{"formula": "MgNiMoO(PO4)2", "sg": "Pnma", "xc": "r2SCAN+U", "EFG tensor eigenvalue Vzz for Mg [×10²¹ V/m²]": 0.82, "EFG asymmetry parameter η at the Mg site": 0.36, "absolute value of the nuclear quadrupole coupling constant of magnesium [MHz]": 3.95, "Mg NQR frequency ν_NQR (highest line) [MHz]": 1.16, "EFG tensor eigenvalue Vzz for Ni [×10²¹ V/m²]": 1.00, "EFG asymmetry parameter η at the Ni site": 0.29}